* MnBa3S5 (P63/m): DFT-r2SCAN mass density 4.49 g cm⁻³, energy relative to the most stable decomposition products 53 meV per atom, crystal binding energy relative to isolated atoms 4.53 eV per atom
* NiCl3 (R-3c): DFT-PBE mass density 3.40 g cm⁻³, crystal binding energy relative to isolated atoms 2.67 eV per atom, DOS(EF) 0.31 per eV per atom
* ZrFeCl6 (P312): r2SCAN+U mass density 2.76 g cm⁻³, energy relative to the most stable decomposition products -4 meV per atom
* Ru2USi2 (I4/mmm): DFT-r2SCAN mass density 9.95 g cm⁻³, energy relative to the most stable decomposition products -128 meV per atom, crystal binding energy relative to isolated atoms 6.31 eV per atom, DOS(EF) 0.49 per eV per atom [measured: density 10.1 g/cm³ (body-centred tetragonal)]
* Ga3Mo3GeSi2 (C2): DFT-r2SCAN mass density 7.97 g cm⁻³, energy relative to the most stable decomposition products 53 meV per atom, crystal binding energy relative to isolated atoms 4.52 eV per atom, DOS(EF) 0.55 per eV per atom
* HgCa2O3 (R-3m): DFT-r2SCAN mass density 5.74 g cm⁻³, energy relative to the most stable decomposition products 11 meV per atom, crystal binding energy relative to isolated atoms 4.53 eV per atom
* K2NiF4-type potassium tetrafluorocobaltate(II): DFT-r2SCAN mass density 3.30 g cm⁻³, energy relative to the most stable decomposition products -11 meV per atom, crystal binding energy relative to isolated atoms 4.14 eV per atom [measured: density 3.22 g/cm³]
* Ta3B4C (R-3m): DFT-r2SCAN mass density 12.92 g cm⁻³, crystal binding energy relative to isolated atoms 7.71 eV per atom, DOS(EF) 0.355 per eV per atom
* InScCa2Se5 (P-3m1): DFT-r2SCAN mass density 4.29 g cm⁻³, energy relative to the most stable decomposition products 50 meV per atom, crystal binding energy relative to isolated atoms 4.30 eV per atom
* BePt2Zr2Si (Pmn21), ISPIN = 1: DFT-r2SCAN mass density 10.72 g cm⁻³, crystal binding energy relative to isolated atoms 6.26 eV per atom, DOS(EF) 0.65 per eV per atom
* Ba4Cu2Fe2O9 (C2): DFT-r2SCAN mass density 5.61 g cm⁻³, crystal binding energy relative to isolated atoms 5.04 eV per atom
* Ag2SrSiS4 (I-42m): DFT-PBE mass density 4.26 g cm⁻³, energy relative to the most stable decomposition products -12 meV per atom, crystal binding energy relative to isolated atoms 3.80 eV per atom [measured: density 4.379 g/cm³ (tetragonal, X-ray density)]
* IrCsSe2 (R-3m): DFT-PBE mass density 7.72 g cm⁻³, energy relative to the most stable decomposition products 39 meV per atom, crystal binding energy relative to isolated atoms 3.90 eV per atom
* Ni4Mn2La (P63/mmc): DFT-r2SCAN mass density 7.76 g cm⁻³, energy relative to the most stable decomposition products 109 meV per atom, crystal binding energy relative to isolated atoms 4.32 eV per atom, DOS(EF) 0.52 per eV per atom
* Ce3Co11B4 (P6/mmm): DFT-PBE mass density 8.58 g cm⁻³, energy relative to the most stable decomposition products 4 meV per atom, crystal binding energy relative to isolated atoms 5.56 eV per atom, DOS(EF) 0.98 per eV per atom
* PtIrLu2 (Fm-3m): DFT-PBE mass density 15.62 g cm⁻³, crystal binding energy relative to isolated atoms 6.35 eV per atom, DOS(EF) 0.50 per eV per atom